DFT results

r2SCAN ΔSCF on r2SCAN+rVV10 geometries gives a surface Ge atom (bonded to H and 3 Si; 1.6 Å below the surface's top heavy atom) of Si0.5Ge0.5(100), with OH on each dimer's Si and H on its Ge, on alternate sides of the row (remark: one random arrangement of the alloy; a 3p hole stands in for the 3d one) a core-level Ge 3d5/2 binding energy (from the vacuum level, calibrated to one measured line) of 33.52 eV, a core-level Ge 3d5/2 binding-energy shift (relative to the substrate's own line) of 0.21 eV, an initial-state part of the Ge 3d5/2 shift (relative to the substrate's own line) of -0.02 eV and a final-state (screening) part of the Ge 3d5/2 shift (relative to the substrate's own line) of 0.23 eV.
HSE06 ΔSCF on r2SCAN+rVV10 geometries predicts that a surface Ge atom (bonded to 3 Ge, and to Hf of the adsorbate; 0.2 Å above the adsorbate-free surface's top heavy atom) beside the adsorbed product of the step Ge-H* + Hf(NEtMe)4 → Ge-Hf(NEtMe)3* + HNEtMe on H-terminated Ge(100)-(2×1) (one H per dimer atom) (coverage = 0.78/nm2) (remark: its lab check passed, but had no case like this; a 3p hole stands in for the 3d one; the product may have lower forms) has a core-level Ge 3d5/2 binding energy (from the vacuum level of the adsorbate-free surface, calibrated to one measured line) of 33.37 eV and a core-level Ge 3d5/2 binding-energy shift (relative to the substrate's own line) of -0.34 eV.
HSE06 ΔSCF on r2SCAN+rVV10 geometries predicts that a Ge atom (in Cl3GeH2HfO3; bonded to 3 O, and to O of the surface) of the adsorbed product of the step Ge-O-H* + HfCl4 → Ge-O-HfCl3* + HCl (earlier: GeCl4 binds at O-H and loses Cl as HCl, then H2O replaces the grafted group's Cl with OH, releasing HCl (three times)) on α-cristobalite SiO2(101) with 4.9 single silanols per nm² (coverage 0.61 per nm²) (remark: its lab check passed, but had no case like this; a 3p hole stands in for the 3d one; the product may have lower forms) has a core-level Ge 3d5/2 binding energy (from the vacuum level of the adsorbate-free surface, calibrated to one measured line) of 37.93 eV.
r2SCAN ΔSCF on r2SCAN+rVV10 geometries predicts that a Ge atom (in ClGe; bonded to Cl, and to 2 Ru of the surface) of reacted GeCl4 (split into ClGe (on Ru) and 3 × Cl (on Al and Ru)) on clean RuAl(110) (coverage = 1.00/nm2) (remark: its lab check passed, but had no case like this; a 3p hole stands in for the 3d one; other products may be lower) has a core-level Ge 3d5/2 binding energy (from the Fermi level, calibrated to one measured line) of 29.25 eV.
RPBE ΔSCF on r2SCAN+rVV10 geometries predicts that a Ge atom (bonded to 3 Cu of the surface) of reacted GeI4 (split into GeI (on Cu) and 3 × I (on Cu)) on bare Cu(111) slab (coverage = 1.14/nm2) (remark: its lab check passed, but had no case like this; a 3p hole stands in for the 3d one; other products may be lower) has a core-level Ge 3d5/2 binding energy (from the Fermi level, calibrated to one measured line) of 28.92 eV.
r2SCAN ΔSCF on r2SCAN+rVV10 geometries predicts that a Ge atom (bonded to 4 Br) of gaseous germanium tetrabromide (GeBr4) (isolated gas-phase molecule) (remark: a 3p hole stands in for the 3d one) has a core-level Ge 3d5/2 binding energy (from the vacuum level, calibrated to one measured line) of 38.84 eV, a core-level Ge 3d5/2 binding-energy shift (relative to Ge bonded to 4 H in gaseous GeH4) of 1.99 eV, an initial-state part of the Ge 3d5/2 shift (relative to Ge bonded to 4 H in gaseous GeH4) of 3.01 eV and a final-state (screening) part of the Ge 3d5/2 shift (relative to Ge bonded to 4 H in gaseous GeH4) of -1.02 eV.
PBEsol ΔSCF on r2SCAN+rVV10 geometries gives a Ge atom (in Cl3Ge; bonded to 3 Cl, and to Si of the surface) of reacted GeCl4 (split into Cl3Ge (on Si) and Cl (on Si)) on H-terminated Si(100)-(2×1) (one H per dimer atom) (coverage = 0.85/nm2) (remark: its lab check passed, but had no case like this; a 3p hole stands in for the 3d one; other products may be lower) a core-level Ge 3d5/2 binding energy (from the vacuum level of the adsorbate-free surface, calibrated to one measured line) of 35.87 eV.
PBEsol ΔSCF on r2SCAN+rVV10 geometries predicts that a Ge atom (in ClGe; bonded to Cl, and to 3 Ru of the surface) of reacted GeCl4 (split into ClGe (on Ru) and 3 × Cl (on Ru)) on bare Ru(0001) slab (coverage = 0.99/nm2) (remark: its lab check passed, but had no case like this; a 3p hole stands in for the 3d one; other products may be lower) has a core-level Ge 3d5/2 binding energy (from the Fermi level, calibrated to one measured line) of 29.04 eV.
RPBE ΔSCF on r2SCAN+rVV10 geometries predicts that a Ge atom (in GeH3; bonded to 3 H, and to 2 Ni of the surface) of reacted GeH4 (split into GeH3 (on Ni) and H (on Ni)) on clean NiAl(110) (coverage = 1.08/nm2) (remark: its lab check passed, but had no case like this; a 3p hole stands in for the 3d one; other products may be lower) has a core-level Ge 3d5/2 binding energy (from the Fermi level, calibrated to one measured line) of 29.56 eV.